First-principles data

| Formula | Space group | Case | Functional | Remark | Result |
|---|---|---|---|---|---|
| Ni(cyclo[CCHCHCHCH])(CH2CHCH2) adsorbed on Al/Ni-terminated NiAl(110) precovered with 12.8 Al per nm² | - | periodic surface cell of 0.94 square nanometres | rev-vdW-DF2 | the surface itself rearranges; an adsorbed state may be short-lived | change in work function due to adsorption -0.48 eV; highest unscaled harmonic adsorbate frequency ω_max 3126 1/cm |
| 4H-CSi | - | As–O complex (As_Si–O_i), 4H polytype, charge 0, spin 1/2, on the quasi-cubic site of Si, about C1 symmetry, nucleus: C with 4 Si at 1.89 Å, 3.51 Å from the atom with the most spin | DD-PBE0 on HSE06 geometries | this charge is never the stable one; probably depends on the cell's size | ¹³C Fermi contact term a 33.8 MHz; b(¹³C) (where A∥ = a + 2b) -0.05 MHz; spin-up minus spin-down electron count in the atom's Voronoi cell 0.006 electrons |
| oxygen vacancy in W(110)/a-Al2O3/W(110) stack | - | at interface 2, 1.3 Å away from the last atomic plane of the electrode, bonded to 1×Al and 3×W, 8.8×10¹³ cm⁻² | DFT (PBEsol) | one site in one model | ΔN_Bader of the electrode due to the defect (positive for electrons gained) 0.95 |
| the gas-phase dissociative ionization e⁻ + TaCl3 → TaCl2⁺ + Cl + 2 e⁻ | - | - | r²SCAN-D4//ωB97X-D3(BJ) | not checked against measurements; a ground state's spin is unsure | thermochemical onset at 0 K 12.61 eV |
| complex formation step C2H4N4 + [Ga(H2O)6]³⁺ ⇌ [Ga(C2H4N4)(H2O)5]³⁺ + H2O in aqueous medium | - | ligand, in any protonation state: 3-amino-1,2,4-triazole | DLPNO-CCSD(T)/CBS//B3LYP-D4 plus ωB97M-V/SMD solvation with no outer waters | the same calculation in ωB97M-V/SMD missed its lab check; the method's mean absolute error on like measurements is 9.5 log units | log₁₀ K_bind (25 °C) 3.5 |
| gaseous TeMe⁺ | - | triplet, cation of: methyltellurium | ωB97X-D3(BJ) | - | zero-point energy correction 0.975 eV; lowest normal-mode frequency (harmonic) 561 1/cm; highest harmonic vibrational frequency 3175 1/cm |
| Co at the Σ5 (210)[001] symmetric tilt grain boundary in fcc Cu | - | 1.17 solute atoms per nm² | DFT (PBEsol) | the same calculation in r2SCAN missed its lab check; the solute's site lies off the boundary plane | segregation energy at the most stable site, relative to the most stable site in bulk Cu (negative = bound) 0.12 eV |
| an O vacancy with added 2 F near the interface of amorphous Al2O3 on amorphous InGaZn4O7 | - | 6.4 Å into the amorphous InGaZn4O7 from interface 1 | HISS | one site in one model; not checked against measurements | total energy gain from adding 2 free F atoms, charge state 0 throughout 9.40 eV; total energy gain from adding 2 free F atoms, with the Fermi level at the bottom of the conduction band of amorphous InGaZn4O7 9.40 eV |
| a single In adatom on Si(100)-(2×1), with one H on each dimer atom | - | unreacted with the surface | DFT (PBEsol) | the same calculation in r2SCAN+rVV10 missed its lab check | energy released on adsorbing a free atom from vacuum (positive if exothermic) 1.45 eV |
| Co(CH2CHCH2)(CO) adspecies on the Si termination of CoSi2(111) | - | - | RPBE//rev-vdW-DF2 | the same calculation in rev-vdW-DF2 missed its lab check | energy of formation from Co(s), CH4(g), H2O(g) and H2(g) 4.61 eV |
| amorphous In-Ga-Zn oxide (In:Ga:Zn = 1:1:4) | - | O atom (bonded to 1 In and 3 Zn; 3.48 Å from the defect) at interstitial H (charge -1; as H on metal; nearest metals Ga at 1.6 Å, Zn at 2.6 Å, Zn at 2.9 Å, Zn at 3.0 Å and Zn at 3.0 Å) | r2SCAN meta-GGA | not checked against measurements; a learned potential made the glass; usually not the lowest form at this charge; without the cell's charged background, about 0.2 eV higher per unit of positive charge; with the core hole its sign may differ | initial-state oxygen 1s core-electron binding energy minus its mean value in the film without defects -0.24 eV; initial-state O 1s core-level binding energy shift relative to the same atom in the defect-free structure -0.01 eV |
| NH2/NH-terminated amorphous Si3N4 (4.3 NH2/nm², 4.3 NH/nm²) | - | MoO2Cl2 adsorbed on a full inhibitor layer of butylamine (bound by BuNH2 → C4H11N*; 1.7 per nm²), 1.16 nm² supercell, gas pressure 10 Pa | transition-state theory on r²SCAN+rVV10 | not checked against measurements; one patch of a glass that a learned potential made; the slab has a lower form; with estimated vibrations | log₁₀ of the equilibrium fractional surface coverage of the undissociated molecule at 400 °C, reactions excluded -0.2 |
| monoclinic ZrO2(-111) hydroxylated to 4.5 bridged OH groups/nm² | - | surface Zr atom (bonded to 6 O, and to C of the adsorbate; 1.6 Å below the adsorbate-free surface's top heavy atom) beside the adsorbed product of the step OH* + aniline → NHPh* + H2O, surface coverage 0.75 nm⁻² | PBEsol ΔSCF on r²SCAN+rVV10 geometries | its lab check passed, but had no case like this; the product may have lower forms; less sure for a transition metal in a compound | Zr 3d5/2 CLS relative to the substrate component -0.31 eV |
| reaction NH* + O* → OH* + N* on Rh(211) | - | - | harmonic transition-state theory on RPBE//rev-vdW-DF2 | - | log10(kf/s⁻¹) at 200 °C, per site at unit coverages 5.9; log10(kf/s⁻¹) at 300 °C, per site at unit coverages 7.1; log10(kf/s⁻¹) at 400 °C, per site at unit coverages 7.9; log10(k_rev/s⁻¹) at 300 °C, per site at unit coverages 4.7 |
| hexagonal N6Nb5 | P6_3/mcm | - | rev-vdW-DF2 | not checked against measurements | ΔfH at T = 298 K, harmonic, referenced to Nb(s) + N2(g) at p(N2) = 1 bar -1.258 eV/atom |
| two-atom system of uncharged Na and Hf in free space | - | head-on impact, CM-frame energies, lowest electronic state obtained | scalar-relativistic CCSD(T) | not checked against measurements | apsis of the collision at 300 eV 0.733 Å; apsis of the collision at 1000 eV 0.522 Å; apsis of the collision at 3000 eV 0.3585 Å |
| strontium-doped ZrO2, monoclinic P21/c polymorph, 3.12% cation-site substitution, 1.56% of O sites vacant as compensation | - | coherent with the (111) plane of the polar phase at +1% biaxial strain, in its own most stable orientation, one SQS supercell (Zr31SrO63) | DFT-LDA | not checked against measurements | ΔE relative to the polar Pca2_1 film 25.6 meV per formula unit |
| Hf(OMe)4 adsorbed on bare Co(0001) | - | molecular adsorption, coverage 0.68 nm⁻² | r²SCAN+rVV10 | - | surface deformation energy 0.55 eV; E_def(adsorbate) 1.85 eV; interaction energy of the deformed adsorbate and surface -4.53 eV; nonlocal dispersion contribution to the adsorption energy -0.90 eV |
| thermal ALD Ir on Ir(111), pulse sequence IrH(PF3)4 → O2 → NH3 | - | doses: 10 Pa for 2 s then 100 Pa for 10 s then 100 Pa for 10 s, with 5 s purges | a mean-field microkinetic model on r²SCAN+rVV10//rev-vdW-DF2 (worse than guessing on published processes) | this model missed its lab check; self-limited growth; the precursor alone deposits more if its residues can form a compound; growth that counts as self-limited may still rise with the dose | net Ir gain per ALD cycle at a substrate temperature of 400 °C 0.68 atoms/nm² |
| amorphous Al2O3 with 7.2 OH per nm² | - | reaction O-H* + Mo(MeCp)(CO)2(NO) → O-Mo(CO)2(NO)* + MeCpH (Mo(MeCp)(CO)2(NO) = dicarbonyl(methylcyclopentadienyl)(nitrosyl)molybdenum) at a full inhibitor layer of bis(dimethylamino)dimethylsilane (bound by SiMe2(NMe2)2 + H* → SiC4H12N* + C2H7N; 1.8 per nm²), 1.11 nm² cell, gas at 10 Pa | transition-state theory on optB88-vdW//r²SCAN+rVV10 | not checked against measurements; an unconfirmed saddle; one patch of a glass that a learned potential made; the slab has a lower form; with estimated vibrations | common logarithm of the net per-site reaction rate in s⁻¹ at 150 °C, competition from other reactions ignored -18.5; common logarithm of the net per-site reaction rate in s⁻¹ at 250 °C, competition from other reactions ignored -15.4; common logarithm of the net per-site reaction rate in s⁻¹ at 350 °C, competition from other reactions ignored -13.3 |
| gas-phase dissociative electron attachment e⁻ + HfCpMe → HfCp⁻ + CH3 | - | - | ωB97M-V//ωB97X-D3(BJ) | not checked against measurements; unsure, as CCSD(T) disagrees; spin-contaminated | thermochemical onset at 0 K 2.91 eV |
| adsorbed CH3N on Si/Ti-terminated Ti5Si3(0001) | - | - | rev-vdW-DF2 | this method missed its lab check; the program warned about an electronic state | ΔE_form with CH4, NH3 and H2 gases as the energy reference -1.35 eV |
| amorphous SiO2 at a free-OH density of 1.4 nm⁻² | - | reaction Si* + Hacnac(g) → Si(acnac)* + H* (on O) (acnac = 4-iminopent-2-en-2-olate) at a top Si atom (originally bonded to 4 O), in-plane supercell area: 1.45 nm2 | rev-vdW-DF2//r²SCAN+rVV10 | not checked against measurements; a state may be metastable; one patch of a glass that a learned potential made; the site is in a strained three-membered ring; the surface is metastable, as it has a lower form | reaction energy for uptake of the ligand -1.71 eV |
| the gas-phase reaction TaCl4(OAc) → TaCl4 + OAc | - | - | a collision-limit estimate on ωB97M-V//PBE0-D3(BJ) | not checked against measurements | upper-bound log10 k(p→∞) at 200 °C, with k in s⁻¹ -25.5; upper-bound log10 k(p→∞) at 300 °C, with k in s⁻¹ -17.6; upper-bound log10 k(p→∞) at 400 °C, with k in s⁻¹ -12.0 |
| Pca2₁ HfO2 with 12.5% Ce on the cation sites | - | stress-free, one SQS (Hf28Ce4O64), homogeneous switching, polar layers become spacers and spacers become polar | r2SCAN meta-GGA | the same calculation in r2SCAN+rVV10 missed its lab check; another path to the same state is lower; real films switch at far lower fields | forward intrinsic coercive field (maximum-slope estimate from the switching path) 12.6 MV/cm; intrinsic coercive field for backward switching, from the steepest slope of the energy path 11.4 MV/cm |
| gas-phase reaction SiHCl3 + H2O → SiHCl2(OH) + HCl | - | - | PBE0-D3(BJ) | not checked against measurements; the barrier from the reactants' complex may be much higher | enthalpy of activation at 298 K (one step, relative to separated reactants) 64.9 kJ mol⁻¹; single-step activation entropy from isolated reactants at T = 298 K, p = 1 bar -145 J/(mol K) |
| monoclinic As2Se3 | P2_1/c | substitutional Sb on the Se site (SbSe), Wyckoff position 4e, coordinated by 2 As at 2.45 Å on average | HSE06 hybrid DFT | not checked against measurements | no-phonon line energy for hole trapping by the defect in charge state -1 1.08 eV; lattice relaxation energy for hole capture by the -1 charge state 0.15 eV; average phonon energy ⟨ħω⟩ for hole trapping at a defect of charge -1 20 meV; lower bound on the HR factor for hole capture at charge -1 7.3; crossing-point barrier for nonradiative multiphonon hole capture by the center in charge state -1 1.49 eV; free-to-bound emission peak (radiative hole capture, initial q = -1) 0.93 eV |
| La_Hf–V_O pair at the 180° (010) DW in polar o-phase HfO2 (Pca2_1) | - | wall propagation by O passage through the cation plane, tetragonal mode flipped with zero polar-layer shift (local Pbca stacking), total defect charge +1, sites (0, 0, 0) and (0.25, -0.25, 0.25) of the nonpolar prototype cell, 3-fold O site, areal pair density 1/(53 Å²) | LDA on r²SCAN+rVV10 geometries | not checked against measurements; the defect's form is only metastable; uncorrected for its images' field, which can attract the wall | Eb (wall step through the defect, easier direction) 0.808 eV; activation energy for the domain wall to step through the defect (harder direction) 0.990 eV; ΔE_barrier for the DW to pass the defect, overall, easier direction 1.006 eV; overall barrier to wall passage through the defect, higher-barrier direction 1.071 eV |
| hexagonal AlCTa2 | P6_3/mmc | interstitial H (H_i) diffusion, rate-limiting transition state for 3D diffusion, H adjacent to 1 C | r2SCAN meta-GGA | rough, from a coarse k-mesh | relaxation volume ΔV_rel 1.9 Å³ |
| B-Nb2O5 | - | Cu at an interstitial site (Cu_i), dopant-favourable growth limit, μ_Cu − μ_Cu(elemental) = 0 eV | r²SCAN with HSE06 band edges | a lower state may be missing; an unsure finite-size correction; not checked against measurements | formation energy (charge +5, Fermi level at VBM) -6.96 eV |
| non-crystalline Ga-Zn oxide of metal composition Ga:Zn = 5:1 | - | Ga atom (bonded to 5 O; 3.28 Å from the defect) at an O vacancy (charge 0; the missing O was bonded to 2 Ga and 2 Zn; nearest metals Zn at 1.6 Å, Ga at 1.6 Å, Zn at 2.2 Å, Ga at 2.3 Å and Ga at 3.2 Å) | LAK on r²SCAN geometries | such values missed their lab check; a learned potential made the glass | C_Q(⁷¹Ga) -22.0 MHz |
| In2O3 with an amorphous structure | - | In atom (bonded to 5 O; 3.82 Å from the defect) at interstitial H (charge -1; as H on metal; nearest metals In at 1.8 Å, In at 2.0 Å, In at 2.8 Å, In at 3.2 Å and In at 3.3 Å) | r2SCAN meta-GGA | not checked against measurements; a learned potential made the glass; usually not the lowest form at this charge; without the cell's charged background, about 0.2 eV higher per unit of positive charge; with the core hole its sign may differ | initial-state indium 1s core-electron binding energy minus its mean value in the film without defects -0.28 eV; initial-state In 1s core-level binding energy shift relative to the same atom in the defect-free structure -0.18 eV |